* tetragonal HfFeGe (P4/nmm, no. 129), (001)-oriented surface, 18.7 Å film: DFT-PBEsol surface energy σ 1.24 J/m^2
* tetragonal RaPo3 (P4/mbm, no. 127): DFT-PBEsol me* 0.15 mₑ
* monoclinic MgZnW2O8 (P2, no. 3): PET-OMAD-S (machine-learned potential) V/N 11.0 A^3/atom
* tetragonal Mg4RhCu3 (P4/mmm, no. 123), Mg(Cu)^{×} (site 3 of 3), 32-atom cell: vdW-DF2 density of states within about 0.4 eV of the Fermi energy 0.394 states/eV per atom
* trigonal CuPd6AuSn4 (P-3m1, no. 164): HSEsol calculated band gap Eg 0.00 eV
* tetragonal Ni4AuAl3 (P4/mmm, no. 123), V(Ni)^{×}, 32-atom cell: DFT-HSE06 density of states within about 0.4 eV of the Fermi energy 0.350 states/eV per atom
* monoclinic ZnAl2SnN4 (Pm, no. 6), Bi(Sn), 1 in 4: DFT-HSE06 ΔE_sub 3.08 eV
* triclinic Pt5Ni6 (P1, no. 1), V(Ni)^{×} (site 5 of 6), 33-atom cell, Ni-rich: DFT-r2SCAN ΔEf 1.37 eV